First-principles data

| Crystal | System | Method | Remark | C_Q (e²qQ/h) of ¹⁷O [MHz] | Quadrupole asymmetry parameter η |
|---|---|---|---|---|---|
| amorphous InGaZnO4 | O atom (bonded to 1 In, 1 Ga and 1 Zn; 3.51 Å from the defect) at an O vacancy (charge +2; the missing O was bonded to 1 Ga and 2 Zn; nearest metals Zn at 2.3 Å, Zn at 3.0 Å, Ga at 3.4 Å, Zn at 3.5 Å and Ga at 3.6 Å) | r²SCAN | such values missed their lab check; a learned potential made the glass; includes a lasting rearrangement of the glass | 4.87 | 0.33 |